Computed values

hexagonal La2CuZnSi2 in P-6m2, hexagonal by r²SCAN → reflectance (λ = 450 nm) 41 %, reflectance (λ = 550 nm) 44 %, reflectance (λ = 633 nm) 49 %, reflectance (λ = 650 nm) 49 %
tetragonal LaY3B24 in P4/mmm, tetragonal by r²SCAN → reflectance (λ = 450 nm) 27 %, reflectance (λ = 550 nm) 16 %, reflectance (λ = 633 nm) 5 %, reflectance (λ = 650 nm) 10 %
tetragonal ScNi2P2 in P4/nmm, tetragonal by r²SCAN → reflectance (λ = 450 nm) 53 %, reflectance (λ = 550 nm) 57 %, reflectance (λ = 633 nm) 54 %, reflectance (λ = 650 nm) 53 %
TiPH in P-6m2 by r²SCAN → reflectance (λ = 450 nm) 45 %, reflectance (λ = 550 nm) 55 %, reflectance (λ = 633 nm) 56 %, reflectance (λ = 650 nm) 56 %
orthorhombic La3ScTe4 in Cmmm, orthorhombic by r2SCAN+rVV10 → reflectance (λ = 450 nm) 16 %, reflectance (λ = 550 nm) 16 %, reflectance (λ = 633 nm) 24 %, reflectance (λ = 650 nm) 25 %
HfCoB4 in Pbam by r²SCAN → reflectance (λ = 450 nm) 39 %, reflectance (λ = 550 nm) 43 %, reflectance (λ = 633 nm) 48 %, reflectance (λ = 650 nm) 50 %
tetragonal Zr6CuAl in I4/mmm, tetragonal by r²SCAN → reflectance (λ = 450 nm) 51 %, reflectance (λ = 550 nm) 53 %, reflectance (λ = 633 nm) 60 %, reflectance (λ = 650 nm) 61 %
Ru2PdAl3 in P4/mmm by r²SCAN → reflectance (λ = 450 nm) 41 %, reflectance (λ = 550 nm) 40 %, reflectance (λ = 633 nm) 36 %, reflectance (λ = 650 nm) 37 %